Calculated properties

Within PBE+D3(BJ), MoWS4 in P-6m2 (+1% biaxial strain in the (0001) plane, other dimensions held) is found to have an energy relative to the unstrained cell of 3.147 meV/atom and a mean in-plane stress, positive in tension of 2.843 GPa.
WSSe in P-3m1 (+2.4% biaxial strain in the (0001) plane, other dimensions held) was studied in GFN1-xTB (tight binding), where its energy relative to the unstrained cell equals 13.71 meV/atom and its mean in-plane stress, positive in tension equals 4.865 GPa.
monoclinic AgAsO2 in C2, no. 5 (+0.5% [001] uniaxial strain) was studied in PET-OMat-S (machine-learned potential), where its energy relative to the unstrained cell equals 0.055 meV/atom and its uniaxial stress, positive in tension equals 0.209 GPa.
Within DFT (PBEsol), rhombohedral ordered Ge0.125Si0.875 in R3m, no. 160 ((0001) plane strained biaxially by -2.25%, remaining dimensions unchanged) is found to have an energy relative to the unstrained cell of 15.80 meV/atom and a mean in-plane stress, positive in tension of -5.740 GPa.
monoclinic ordered Ge0.5Si2.5N4 in Pm, no. 6 (biaxially strained by +2% in the (001) plane) was studied in DFT (PBEsol) (remark: doubtful), where its energy relative to the unstrained cell equals 11.34 meV/atom.
tetragonal Sr2RuTaO6 in P4/mmm, no. 123 (+2.25% [110] uniaxial strain) was studied in SevenNet-l3i5 (machine-learned potential), where its energy relative to the unstrained cell equals 3.676 meV/atom and its uniaxial stress, positive in tension equals 4.035 GPa.
TaNb2CN2 in Imm2 (+1% biaxial strain in the (010) plane) was studied in PET-OMat-S (machine-learned potential), where its energy relative to the unstrained cell equals 4.584 meV/atom and its mean in-plane stress, positive in tension equals 5.897 GPa.
Within SevenNet-l3i5 (machine-learned potential), orthorhombic MnFe2Pt4Ni5 in Pmmm, no. 47 (+2% [100] uniaxial strain, lateral dimensions fixed) is found to have an energy relative to the unstrained cell of 4.328 meV/atom and a uniaxial stress, positive in tension of 5.297 GPa.
In4AlGa3N7P in Pm (+4.5% biaxial strain in the (001) plane) was studied in DFT (PBE), where its energy relative to the unstrained cell equals 37.77 meV/atom and its mean in-plane stress, positive in tension equals 8.883 GPa.
TiMo3Fe8 in P3m1 (-0.5% uniaxial strain along [0001]) was studied in EAM (force field), where its energy relative to the unstrained cell equals 0.248 meV/atom and its uniaxial stress, positive in tension equals -1.189 GPa.
trigonal Pt3TeSe5 in P3m1, no. 156 (biaxially strained by +0.8% in the (0001) plane) was studied in rev-vdW-DF2, where its energy relative to the unstrained cell equals 1.417 meV/atom and its mean in-plane stress, positive in tension equals 1.290 GPa.
monoclinic ordered Zr0.5Ti0.5GeSi in P2, no. 3 (biaxially strained by +0.5% in the (001) plane) was studied in MACE-MPA-0 (machine-learned potential), where its energy relative to the unstrained cell equals 0.593 meV/atom and its mean in-plane stress, positive in tension equals 1.159 GPa.
monoclinic ordered In0.5Ga0.5AlO3 in Cm, no. 8 (biaxially strained by +1.5% in the (010) plane) was studied in PET-OMat-S (machine-learned potential), where its energy relative to the unstrained cell equals 4.945 meV/atom and its mean in-plane stress, positive in tension equals 4.637 GPa.
orthorhombic HfTe5 in Cmcm, no. 63 (biaxially strained by -1% in the (010) plane) was studied in SevenNet-0+D3(BJ) (machine-learned potential), where its energy relative to the unstrained cell equals 1.444 meV/atom and its mean in-plane stress, positive in tension equals -0.754 GPa.
monoclinic Ga4SnO8 in C2/m, no. 12 (biaxially strained by +4.5% in the (100) plane) was studied in MACE-MPA-0 (machine-learned potential), where its energy relative to the unstrained cell equals 39.27 meV/atom and its mean in-plane stress, positive in tension equals 11.30 GPa.
Within EAM (force field), orthorhombic FePtPdNi in Pmmm, no. 47 (biaxially strained by +1.2% in the (100) plane) is found to have an energy relative to the unstrained cell of 0.904 meV/atom and a mean in-plane stress, positive in tension of 0.843 GPa.